DFT results

DFT-HSE06 gives the fluorine-fluorine pair (F_O–F_O) in zircon-type ZrSiO4 (charge +1, spin 1/2, about C2 symmetry, nucleus: F with 1 Si at 1.66 Å and 2 Zr at 2.32 to 2.51 Å, part of the defect, 2.32 Å from the atom with the most spin, mean of 2 alike) (remark: this charge is never the stable one; in a test radical the isotropic part was over 25% off the all-electron value) a principal ¹⁹F hyperfine value (smallest in size) of -1.68 MHz, a principal ¹⁹F hyperfine value (middle in size) of 2.88 MHz, a principal ¹⁹F hyperfine value (largest in size) of 41.9 MHz and a core-polarization part of the isotropic ¹⁹F hyperfine coupling of -6.69 MHz.
DFT-HSE06 predicts that the tungsten-fluorine pair (W_In–F_i) in ZnGaInO4 (No. 10) (Ga and Zn ordered in rows, charge +1, spin 1/2, on the In site with 6 O at a mean 2.19 Å, about Cs symmetry, nucleus: F with 2 In at 2.19 Å, 3 O at 2.21 to 2.46 Å and 1 Ga at 2.33 Å, part of the defect, 3.52 Å from the atom with the most spin) (remark: sensitive to the k-mesh; rough, as it's sensitive to the k-mesh; in a test radical the isotropic part was over 25% off the all-electron value) has a principal ¹⁹F hyperfine value (smallest in size) of -1.13 MHz, a principal ¹⁹F hyperfine value (middle in size) of -3.93 MHz, a principal ¹⁹F hyperfine value (largest in size) of -10.4 MHz and a core-polarization part of the isotropic ¹⁹F hyperfine coupling of 2.76 MHz.